Within DFT-PBEsol, Sc2Pd2Ag in P4/mbm, no. 127 is found to have an atomic volume of 18 Å³ per atom.